Formula & Space group & Functional & Result \\
\hline
Cs4GaBr7 & #5 & r²SCAN+rVV10 & Cs 5p PDOS per atom integrated over occupied states 6.0; DOS-weighted average of E − E_VBM over occupied Cs 5p states -6.94 eV; Ga 4s PDOS per atom integrated over occupied states 1.0; DOS-weighted average of E − E_VBM over occupied Ga 4s states -7.29 eV; Ga 4p PDOS per atom integrated over occupied states 1.6; Br 4p PDOS per atom integrated over occupied states 5.6 \\
PrLuO3 perovskite & - & DFT (r2SCAN) & Pr 5d PDOS per atom integrated over occupied states 1.2; DOS-weighted average of E − E_VBM over occupied Pr 5d states -2.37 eV; Lu 5d PDOS per atom integrated over occupied states 1.2; DOS-weighted average of E − E_VBM over occupied Lu 5d states -2.49 eV; Lu 4f PDOS per atom integrated over occupied states 14; DOS-weighted average of E − E_VBM over occupied Lu 4f states -1.39 eV \\
VCrFe2 & #35 & DFT (r2SCAN) & V 3d PDOS per atom integrated over occupied states 4.0; occupied V 3d band centre relative to E_F -1.83 eV; Cr 3d PDOS per atom integrated over occupied states 5.2; occupied Cr 3d band centre relative to E_F -2.10 eV; Fe 3d PDOS per atom integrated over occupied states 6.8; occupied Fe 3d band centre relative to E_F -2.48 eV \\
La4Cu3MoO12 & P21/m & r²SCAN+U & Mo 4d PDOS per atom integrated over occupied states 3.3; DOS-weighted average of E − E_VBM over occupied Mo 4d states -4.75 eV; O 2p PDOS per atom integrated over occupied states 4.8; DOS-weighted average of E − E_VBM over occupied O 2p states -2.25 eV \\
CoFeGe2O6 & #15 & r²SCAN+U & Co 3d PDOS per atom integrated over occupied states 7.2; DOS-weighted average of E − E_VBM over occupied Co 3d states -3.79 eV; Fe 3d PDOS per atom integrated over occupied states 6.2; DOS-weighted average of E − E_VBM over occupied Fe 3d states -3.40 eV; Ge 4s PDOS per atom integrated over occupied states 0.5; DOS-weighted average of E − E_VBM over occupied Ge 4s states -9.59 eV \\
Ba8PdAg2 & #12 & DFT (r2SCAN) & Ba 5p PDOS per atom integrated over occupied states 6.0; occupied Ba 5p band centre relative to E_F -14.68 eV; Pd 4d PDOS per atom integrated over occupied states 9.7; occupied Pd 4d band centre relative to E_F -3.13 eV; Ag 4d PDOS per atom integrated over occupied states 9.9; occupied Ag 4d band centre relative to E_F -5.05 eV \\
Rb3Ac3NpS8 & #166 & r²SCAN+rVV10 & Np 5f PDOS per atom integrated over occupied states 3.9; DOS-weighted average of E − E_VBM over occupied Np 5f states -0.67 eV; S 3p PDOS per atom integrated over occupied states 4.8; DOS-weighted average of E − E_VBM over occupied S 3p states -1.68 eV \\
AuSiF6 & P-1 & DFT (r2SCAN) & Au 5d PDOS per atom integrated over occupied states 9.2; DOS-weighted average of E − E_VBM over occupied Au 5d states -1.77 eV; Si 3p PDOS per atom integrated over occupied states 0.6; DOS-weighted average of E − E_VBM over occupied Si 3p states -5.87 eV; F 2p PDOS per atom integrated over occupied states 5.6; DOS-weighted average of E − E_VBM over occupied F 2p states -3.79 eV \\
BaCu6As2 & P4/mmm & DFT (r2SCAN) & As 4p PDOS per atom integrated over occupied states 4.4; occupied As 4p band centre relative to E_F -3.27 eV \\
AcPdScSe3 & #11 & DFT (r2SCAN) & Pd 4d PDOS per atom integrated over occupied states 9.3; DOS-weighted average of E − E_VBM over occupied Pd 4d states -2.27 eV; Sc 3d PDOS per atom integrated over occupied states 1.7; Ac 6d PDOS per atom integrated over occupied states 1.9; Ac 5f PDOS per atom integrated over occupied states 0.4; DOS-weighted average of E − E_VBM over occupied Ac 5f states -2.93 eV \\
LiTlSnTe2 & #12 & r²SCAN+rVV10 & Te 5s PDOS per atom integrated over occupied states 1.7; DOS-weighted average of E − E_VBM over occupied Te 5s states -10.86 eV; Te 5p PDOS per atom integrated over occupied states 4.6; DOS-weighted average of E − E_VBM over occupied Te 5p states -2.11 eV \\
Fe6RhPd & Cmmm & DFT (r2SCAN) & Fe 3d PDOS per atom integrated over occupied states 6.7; occupied Fe 3d band centre relative to E_F -2.93 eV; Rh 4d PDOS per atom integrated over occupied states 8.4; occupied Rh 4d band centre relative to E_F -3.37 eV; Pd 4d PDOS per atom integrated over occupied states 9.2; occupied Pd 4d band centre relative to E_F -4.36 eV \\
CuZn2Ta2O8 & #15 & r²SCAN+U & O 2p PDOS per atom integrated over occupied states 5.0; DOS-weighted average of E − E_VBM over occupied O 2p states -2.80 eV \\
CsRhF6 & #148 & DFT (r2SCAN) & Cs 5p PDOS per atom integrated over occupied states 6.0; DOS-weighted average of E − E_VBM over occupied Cs 5p states -5.09 eV; Rh 4d PDOS per atom integrated over occupied states 6.3; DOS-weighted average of E − E_VBM over occupied Rh 4d states -4.72 eV; F 2p PDOS per atom integrated over occupied states 5.5; DOS-weighted average of E − E_VBM over occupied F 2p states -3.29 eV \\
BaCaCu2Si2 & P-3m1 & DFT (r2SCAN) & Ba 5p PDOS per atom integrated over occupied states 6.0; occupied Ba 5p band centre relative to E_F -13.38 eV; Cu 3d PDOS per atom integrated over occupied states 9.7; occupied Cu 3d band centre relative to E_F -3.09 eV; Si 3p PDOS per atom integrated over occupied states 3.8; occupied Si 3p band centre relative to E_F -1.85 eV \\
La12Ni5Bi & Immm & DFT (r2SCAN) & Bi 6s PDOS per atom integrated over occupied states 1.7; occupied Bi 6s band centre relative to E_F -11.00 eV; Bi 6p PDOS per atom integrated over occupied states 3.7; occupied Bi 6p band centre relative to E_F -2.63 eV \\
C6H19N4O7P & P21 & r²SCAN+rVV10 & O 2p PDOS per atom integrated over occupied states 4.9; DOS-weighted average of E − E_VBM over occupied O 2p states -2.85 eV; N 2p PDOS per atom integrated over occupied states 4.0; DOS-weighted average of E − E_VBM over occupied N 2p states -5.23 eV \\
Hf3PdCu2Al3 & P-62m & DFT (r2SCAN) & Hf 5d PDOS per atom integrated over occupied states 3.1; occupied Hf 5d band centre relative to E_F -2.13 eV; Pd 4d PDOS per atom integrated over occupied states 9.2; occupied Pd 4d band centre relative to E_F -4.42 eV; Cu 3d PDOS per atom integrated over occupied states 9.6; occupied Cu 3d band centre relative to E_F -3.65 eV \\
CoCr2GeO6 & #146 & r²SCAN+U & Co 3d PDOS per atom integrated over occupied states 7.2; DOS-weighted average of E − E_VBM over occupied Co 3d states -2.59 eV; Cr 3d PDOS per atom integrated over occupied states 4.1; DOS-weighted average of E − E_VBM over occupied Cr 3d states -2.25 eV; Ge 4s PDOS per atom integrated over occupied states 0.6; DOS-weighted average of E − E_VBM over occupied Ge 4s states -8.11 eV \\
RbNaMoO4 & #11 & DFT (r2SCAN) & Rb 4p PDOS per atom integrated over occupied states 6.0; DOS-weighted average of E − E_VBM over occupied Rb 4p states -8.20 eV; Mo 4d PDOS per atom integrated over occupied states 3.5; DOS-weighted average of E − E_VBM over occupied Mo 4d states -3.02 eV; O 2p PDOS per atom integrated over occupied states 4.9; DOS-weighted average of E − E_VBM over occupied O 2p states -1.28 eV \\
C9H11IO3 & #2 & r²SCAN+rVV10 & C 2p PDOS per atom integrated over occupied states 2.7; DOS-weighted average of E − E_VBM over occupied C 2p states -4.87 eV; H 1s PDOS per atom integrated over occupied states 0.7; DOS-weighted average of E − E_VBM over occupied H 1s states -5.19 eV; O 2p PDOS per atom integrated over occupied states 4.5; DOS-weighted average of E − E_VBM over occupied O 2p states -4.20 eV \\
Li4Al3Ge3O12I & P-43n & DFT (r2SCAN) & Al 3p PDOS per atom integrated over occupied states 0.7; DOS-weighted average of E − E_VBM over occupied Al 3p states -4.02 eV; Ge 4s PDOS per atom integrated over occupied states 0.5; DOS-weighted average of E − E_VBM over occupied Ge 4s states -7.84 eV; Ge 4p PDOS per atom integrated over occupied states 1.0; DOS-weighted average of E − E_VBM over occupied Ge 4p states -4.80 eV \\
Li3Tl2RhO6 & #12 & DFT (r2SCAN) & O 2p PDOS per atom integrated over occupied states 5.0; DOS-weighted average of E − E_VBM over occupied O 2p states -3.40 eV \\
CaLaFe2O6 & #11 & r²SCAN+U & La 5d PDOS per atom integrated over occupied states 1.2; occupied La 5d band centre relative to E_F -3.37 eV; La 4f PDOS per atom integrated over occupied states 0.2; occupied La 4f band centre relative to E_F -2.42 eV; Fe 3d PDOS per atom integrated over occupied states 5.6; occupied Fe 3d band centre relative to E_F -5.99 eV \\